1. InGaZnO4 quenched into the amorphous state at 270 K ps⁻¹, Ga atom (bonded to 4 O; 2.60 Å from the defect) at interstitial H (charge +1; as a hydroxyl; nearest metals Zn at 2.5 Å, Ga at 2.6 Å, In at 2.6 Å, Zn at 2.9 Å and In at 3.1 Å): r2SCAN meta-GGA (remark: such values missed their lab check; a learned potential made the glass; the sign means little, as η is near 1) ⁷¹Ga quadrupolar coupling constant C_Q -21.3 MHz, EFG tensor asymmetry 0.96